Simulation summary

substitutional Ag on the Ti site in amorphous Ti₄₂C₁₇N₄₁, average over sites; r2SCAN (remark: not checked against measurements; a learned potential made the glass; some hops differ from the host atom's; only 1 site gave a value; sites were chosen for an easy hop of the host's atom); binding energy to a neighbouring Ti vacancy (positive if they attract) 0.95 eV
substitutional Ge on the Ti site in amorphous TiSi, average over sites; r2SCAN (remark: not checked against measurements; a learned potential made the glass; some hops differ from the host atom's; sites were chosen for an easy hop of the host's atom); binding energy to a neighbouring Ti vacancy (positive if they attract) -0.47 eV
substitutional V on the Ti site in amorphous Ti₃₈B₂₅N₃₇, average over sites; PBEsol on r²SCAN geometries (remark: not checked against measurements; a learned potential made the glass; sites were chosen for an easy hop of the host's atom); binding energy to a neighbouring Ti vacancy (positive if they attract) -0.28 eV; barrier to hop into a neighbouring Ti vacancy 1.36 eV; activation energy of the vacancy hop relative to Ti's own (barrier difference less binding) 0.39 eV
V on Ti's site in amorphous Ti47N33O20, mean over sites; r2SCAN (remark: not checked against measurements; a learned potential made the glass; sites were chosen for an easy hop of the host's atom); binding energy to a neighbouring Ti vacancy (positive if they attract) -0.09 eV; barrier to hop into a neighbouring Ti vacancy 0.87 eV; activation energy of the vacancy hop relative to Ti's own (barrier difference less binding) 0.04 eV